Simulation summary

In the lab, CuGaTe2 (I-42d) shows a band gap of 1.23 eV (chalcopyrite).
Task: estimate the HSE06 result for chalcopyrite CuGaTe2 (I-42d).
Answer: calculated largest energy gap near the Fermi level 1.326 eV and calculated gap between the highest occupied and lowest unoccupied levels 1.326 eV

Task: estimate the HSE06+D3(BJ) result for Bi3SbSe3Te3 (Cm).
Answer: calculated largest energy gap near the Fermi level 0.706 eV and calculated gap between the highest occupied and lowest unoccupied levels 0.706 eV